DFT results

Ba2MnScTe5 (Cmc21) by r2SCAN+rVV10 (remark: without LO-TO splitting) -> top optical phonon 224 cm⁻¹
ordered Sr$_{0.5}$Ca$_{0.5}$GeN$_{2}$ (I$\bar{4}$, tetragonal) by r²SCAN (remark: without LO-TO splitting) -> top optical phonon 781 cm⁻¹